WC predicts that Al1 B2 (P6/mmm, #191) (+2.25% biaxial strain parallel to (10$\bar{1}$0), zero out-of-plane strain) (remark: doubtful) has a density of states within about 0.2 eV of the Fermi level of 0.132 states/eV per atom. EAM (force field) gives Co2 Cu1 Ni1 (Pmm2, #25) (ε$_{biax}$ = -2.4% in the (001) plane) a volume of 11.0 Å³/atom. DFT (PBEsol) predicts that ordered Cd$_{0.5}$Mg$_{0.5}$CS$_3$ (R$\bar{3}$, #148) has a hole mass (harmonic mean over directions) of 1.093 m_e. SevenNet-0+D3(BJ) (machine-learned potential) gives ordered Hf$_{0.25}$Zr$_{0.75}$O$_2$ (I$\bar{4}$2m, #121) (ε_[001] = +0.5%, uniaxial) an energy relative to the unstrained cell of 0.190 meV/atom and a uniaxial stress, positive in tension of 1.080 GPa. DFT (PBE) gives a free-standing 2D crystal of Sc2 Se1 Te2 (uniaxially strained in-plane by +2.4%, normal to a shortest lattice vector) an ionization energy of 5.38 eV. r2SCAN meta-GGA predicts that MgZrO3 (Pm-3m) (remark: doubtful) has a hole mass (harmonic mean over directions) of 1.553 m_e. PET-OMat-S (machine-learned potential) gives C5 Nb1 V4 (I4/mmm, #139) an elastic constant C44 of 164.4 GPa. PET-OMat-S+D3(BJ) (machine-learned potential) predicts that Al1 B7 N8 (Cmm2, #35) has a volume of 9.3 Å³/atom.